* Ta2VC2 (space group R-3m, #166), compare: mixture: PBEsol against the same mixture energy in PBEsol above the mixture of its competing phases 68 meV per atom
* Nb2MoSi2 (space group P4/mbm, #127), compare: mixture: PBEsol against the same mixture energy in PBEsol above the mixture of its competing phases 41 meV per atom
* CaIr2O5 (space group Pnnm, #58), compare: mixture: PBEsol against the same mixture relaxed again energy in PBEsol above the mixture of its competing phases 32 meV per atom